DFT results

1. Sr2CaF6 (strontium calcium fluoride) (space group Immm): r2SCAN+D3(BJ) calculated band gap 7.72 eV